Calculations on tetragonal Ca3 La1 Zn4 (space group P4/mmm, no. 123) with r2SCAN yield a volume-normalised absorption cross-section of a small spherical particle in water over 400–700 nm of 29 μm²/μm³ and a volume-normalised absorption cross-section of a small spherical particle in water over 700–1350 nm of 6.7 μm²/μm³.
Calculations on rhombohedral In4 Pd1 Pt3 (space group R3, no. 146) with r2SCAN yield a volume-normalised absorption cross-section of a small spherical particle in water over 400–700 nm of 16 μm²/μm³ and a volume-normalised absorption cross-section of a small spherical particle in water over 700–1350 nm of 4.1 μm²/μm³.
With r2SCAN, we obtain for Nb6CoAl (space group Pm-3) a volume-normalised absorption cross-section of a small spherical particle in water over 400–700 nm of 11 μm²/μm³ and a volume-normalised absorption cross-section of a small spherical particle in water over 700–1350 nm of 2.8 μm²/μm³.
With r2SCAN, we obtain for rhombohedral Au3 Pt3 Zr2 (space group R32, no. 155) a volume-normalised absorption cross-section of a small spherical particle in water over 400–700 nm of 11 μm²/μm³ and a volume-normalised absorption cross-section of a small spherical particle in water over 700–1350 nm of 4.8 μm²/μm³.
Calculations on Sr2Au5Sn2 (space group C2/m) with r2SCAN yield a volume-normalised absorption cross-section of a small spherical particle in water over 400–700 nm of 23 μm²/μm³ and a volume-normalised absorption cross-section of a small spherical particle in water over 700–1350 nm of 5.3 μm²/μm³.
Calculations on tetragonal Hf1 Rh6 Zr1 (space group P4/mmm, no. 123) with r2SCAN yield a volume-normalised absorption cross-section of a small spherical particle in water over 400–700 nm of 12 μm²/μm³ and a volume-normalised absorption cross-section of a small spherical particle in water over 700–1350 nm of 3.3 μm²/μm³.
With r2SCAN, we obtain for orthorhombic P1 Sc1 Ti2 (space group Cmcm, no. 63) a volume-normalised absorption cross-section of a small spherical particle in water over 400–700 nm of 16 μm²/μm³ and a volume-normalised absorption cross-section of a small spherical particle in water over 700–1350 nm of 5.3 μm²/μm³.
With r²SCAN+rVV10, we obtain for Tb4Sb3 (space group I-43d) a volume-normalised absorption cross-section of a small spherical particle in water over 400–700 nm of 15 μm²/μm³ and a volume-normalised absorption cross-section of a small spherical particle in water over 700–1350 nm of 9.1 μm²/μm³.
With r2SCAN, we obtain for tetragonal As2 Se1 Si1 Y4 (space group I-4m2, no. 119) a volume-normalised absorption cross-section of a small spherical particle in water over 400–700 nm of 13 μm²/μm³ and a volume-normalised absorption cross-section of a small spherical particle in water over 700–1350 nm of 7.2 μm²/μm³.
With r2SCAN, we obtain for orthorhombic Ag2 In1 Sr1 (space group Pnma, no. 62) a volume-normalised absorption cross-section of a small spherical particle in water over 400–700 nm of 20 μm²/μm³ and a volume-normalised absorption cross-section of a small spherical particle in water over 700–1350 nm of 4.4 μm²/μm³.
Calculations on orthorhombic Ni2 P3 Pd4 (space group Amm2, no. 38) with r2SCAN yield a volume-normalised absorption cross-section of a small spherical particle in water over 400–700 nm of 17 μm²/μm³ and a volume-normalised absorption cross-section of a small spherical particle in water over 700–1350 nm of 6.2 μm²/μm³.
With r2SCAN, we obtain for cubic C1 Cu1 Ti3 (space group Pm-3m, no. 221) a volume-normalised absorption cross-section of a small spherical particle in water over 400–700 nm of 13 μm²/μm³ and a volume-normalised absorption cross-section of a small spherical particle in water over 700–1350 nm of 4.2 μm²/μm³.
Calculations on Ni2Cu3Zn4 (space group C2/m) with r2SCAN yield a volume-normalised absorption cross-section of a small spherical particle in water over 400–700 nm of 22 μm²/μm³ and a volume-normalised absorption cross-section of a small spherical particle in water over 700–1350 nm of 3.7 μm²/μm³.
With r2SCAN, we obtain for monoclinic Ag1 F1 (space group P21/m, no. 11) a volume-normalised absorption cross-section of a small spherical particle in water over 400–700 nm of 6.7 μm²/μm³ and a volume-normalised absorption cross-section of a small spherical particle in water over 700–1350 nm of 0.70 μm²/μm³.
Calculations on Sn4PTe2Se (space group P2/m) with r²SCAN+rVV10 yield a volume-normalised absorption cross-section of a small spherical particle in water over 400–700 nm of 8.4 μm²/μm³ and a volume-normalised absorption cross-section of a small spherical particle in water over 700–1350 nm of 1.7 μm²/μm³.
Calculations on tetragonal Mo1 Nb1 Pd1 Ti1 (space group P4mm, no. 99) with r2SCAN yield a volume-normalised absorption cross-section of a small spherical particle in water over 400–700 nm of 10 μm²/μm³ and a volume-normalised absorption cross-section of a small spherical particle in water over 700–1350 nm of 3.7 μm²/μm³.